Computed values

Task: estimate the HSE06 ΔSCF on r²SCAN+rVV10 geometries result for a surface O atom (bonded to Ga, and to Mo of the adsorbate; level with the adsorbate-free surface's top heavy atom) beside the adsorbed product of the step O-H* + MoO2Cl2 → O-MoO2Cl* + HCl on amorphous InGaZnO4 bearing 6.9 OH groups per square nanometer (θ = 0.86 nm⁻²) (remark: its lab check passed, but had no case like this; one small patch, and a learned potential made the glass; the surface is metastable, as it has a lower form; the product may have lower forms).
Answer: oxygen 1s ionisation energy referred to the adsorbate-free surface's vacuum level after calibration against a single measured line 536.32 eV and O 1s core-level shift with respect to the substrate line 1.78 eV

Task: estimate the r²SCAN+rVV10 result for NH3 adsorbed on bare α-quartz SiO2(0001), closed by siloxane bridges (coverage 0.70 per nm², intact).
Answer: minimum nonbonded N(ads)···Si(surf) distance 2.89 Å and largest N-H bond length change upon adsorption 0.001 Å

Task: estimate the RPBE//rev-vdW-DF2 result for the reaction cyclo[C(CH(CH3)2)CH(O)CHC(CH2)CHCH]* → cyclo[C(C(CH3)2)CH(O)CHC(CH2)CHCH]* + H* on Ru(0001).
Answer: Ea from the adsorbed reactant 0.94 eV